Calculated properties

r²SCAN's bands fitted to HSE06's (with spin-orbit coupling) run on Cu2InGaTeS3 (space group P1) finished: Eg used (HSE06+SOC) = 1.34 eV
r²SCAN run on K3Se2S (space group P-62m) finished: ΔHf = -1.12 eV/atom
r²SCAN+rVV10 run on TbNiIn2 (space group Cmcm) finished: ΔHf = -0.56 eV/atom
r²SCAN+rVV10 run on AlSb2Te (space group P4/mmm) finished: modulus of rigidity = 27 GPa, E = 70 GPa
r²SCAN run on Sc2Mn3Fe (space group Cmcm) finished: ΔHf = -0.07 eV/atom
r²SCANh, of the electrons alone, at long wavelengths run on monoclinic hafnium(IV) oxide (space group P2_1/c) finished: birefringence = 0.079, refractive index n = 2.084 [expt.: HfO2 (monoclinic, P21/c): refractive index 1.88 (film, at 630 nm, sputtered 120 min, 410 nm thick, spectrophotometry)]
r²SCAN run on SrNi2Ge2 (space group I4/mmm), nonmagnetic calculation finished: mean atomic volume = 17.8 A^3/atom
r²SCAN run on MgRuSn2 (space group P4_2/mnm) finished: mean atomic volume = 21.3 A^3/atom